Simulation summary

RPBE on r2SCAN+rVV10 geometries gives a shorted capacitor of wurtzite AlN (0001) between VN(110) electrodes (8 cation planes thick, rock-salt VN strained to fit the film, abrupt single-domain model) (remark: not checked against measurements; the electrode is strained by up to 7.3%; an electrode reconstructed) a normal component of the electric field within the film (negative if directed against the polarisation) of -2.7 MV/cm. RPBE ΔSCF on r2SCAN+rVV10 geometries gives a C atom (bonded to H and 2 O) of intact adsorbed HCOOH on bare TiN(100) (coverage 0.86 per nm²) (remark: its lab check passed, but had no case like this; at best metastable, as a reacted form is lower) a C 1s BE (vs. E_F, one-point calibration to experiment) of 287.33 eV. a collision-limit estimate on PBE0-D3(BJ) gives the gas-phase reaction Ir(EtCp)(C2H4)2 → Ir(C2H4)2 + EtCp (remark: not checked against measurements) a maximum possible log10 k∞ at 200 °C, k∞ in s⁻¹ of -18.3, a maximum possible log10 k∞ at 300 °C, k∞ in s⁻¹ of -11.5 and a maximum possible log10 k∞ at 400 °C, k∞ in s⁻¹ of -6.8. r2SCAN-D4//ωB97X-D3(BJ) gives electron-impact ion-pair formation from gas-phase NbCl₅(OH₂) giving NbCl₄(OH₂)⁺ and Cl⁻ (remark: not checked against measurements) a thermochemical threshold at 0 K of 6.81 eV. ωB97M-V//PBE0-D3(BJ) in PySCF predicts that the gas-phase reaction BMe2(NEtMe) → BHMe2 + MeN=CHMe (remark: not checked against measurements) has a ΔH_rxn at 298 K of 208.2 kJ mol⁻¹. HSE06-D3(BJ)//r2SCAN+rVV10 gives the reaction O-H* + O-Hf(NMe2)3* → (O)2Hf(NMe2)2* + HNMe2 (later ligand exchange; following O-H* + Hf(NMe2)4 → O-Hf(NMe2)3* + HNMe2; the grafted Hf is bonded to one O and one OH of the surface) on amorphous HfO₂ with 6.7 OH/nm² (A = 1.19 nm² per surface cell) (remark: not checked against measurements; one patch of a glass that a learned potential made) a reaction energy including product desorption of -0.15 eV, a ΔE_r at the best site identified, products at infinite separation of -0.21 eV, a ΔE_r to the adsorbed product state, prior to desorption of -0.74 eV and a desorption energy of the gaseous product of 0.59 eV. r2SCAN+rVV10//ωB97M-V predicts that the gas-phase reaction SiCl3OH → SiCl2O + HCl (remark: the same calculation in ωB97M-V missed its lab check on main-group barriers; the saddle lies below the separated products) has an Eyring activation enthalpy at 298 K (single step) of 240.8 kJ mol⁻¹. DFT-r2SCAN predicts that a Ga atom (bonded to 4 O; 3.58 Å from the defect) at interstitial H (charge -1; as H on metal; nearest metals Zn at 1.7 Å, Zn at 1.7 Å, Zn at 2.9 Å, Ga at 3.0 Å and Zn at 3.3 Å) in amorphous oxide with a metal composition of In:Ga:Zn = 1:3:6 (remark: such values missed their lab check; a learned potential made the glass; usually not the lowest form at this charge; includes a lasting rearrangement of the glass) has a ⁷¹Ga quadrupole coupling constant (C_Q) of 21.8 MHz and a η (EFG) of 0.52. DFT-r2SCAN predicts that C at the coincidence interface of Cu(111) with N-terminated TiN(111) (substituting for Cu 3.9 Å from the interface plane, one solute atom per 0.66 nm², matched at 4:3 surface cells, rotated by 30°, TiN strained by -2.4% and -2.4%) (remark: not checked against measurements; an idealized interface, with no sites tried inside the TiN; the solute relaxes over 1 Å off that site) has a solute segregation energy, referenced to an interstitial site in bulk Cu (negative values favour segregation) of 0.14 eV. LAK ΔSCF on r2SCAN geometries predicts that an O atom (neighbours Zn at 1.99 Å (which has 5 O), In at 2.01 Å (4 O), In at 2.07 Å (5 O); 2.66 Å from the defect) at an O vacancy holding one H (charge +1; as H on metal; the missing O was bonded to 2 In and 1 Ga; nearest metals Ga at 1.6 Å, In at 2.1 Å, In at 2.9 Å, In at 3.1 Å and Ga at 3.2 Å) in amorphous oxide with a metal composition of In:Ga:Zn = 4:2:3 (remark: not checked against measurements; a learned potential made the glass; without the cell's charged background, about 0.2 eV higher per unit of positive charge) has a XPS chemical shift ΔE_b of the O 1s level relative to its mean in the defect-free film of -0.35 eV. r2SCAN+rVV10 predicts that the reaction Si-O + HBr → Si-Br + H-O of one molecule with one Si-O bond in porous organosilicate glass (SiCOH) with two methyl groups to three Si (modelled as Si27C18O45H54) (at one 1.64 Å bond picked for a low transition state, with the attacked Si bonded to 3 O and 1 C, and the leaving O to 2 Si at an angle of 133° to the bond) (remark: barely checked against measurements; the glass is a bond-switching model; probably about 0.2 eV too low, to judge by coupled cluster on molecules) has a transition-state energy relative to the gas-phase molecule and pristine glass of 0.86 eV and a transition-state energy above the molecule's lowest state beside the bond of 1.27 eV. RPBE predicts that a single Mo adatom on Au(111) (remark: the same calculation in r2SCAN+rVV10 missed its lab check on barriers) has a minimum activation energy for surface diffusion by hopping of 0.044 eV and an E_a for exchange with a surface atom of 0.320 eV.